formula, symmetry, method, theoretical band gap [eV]
BaIn3Bi2, C2/m, hybrid DFT (HSE06), 0.00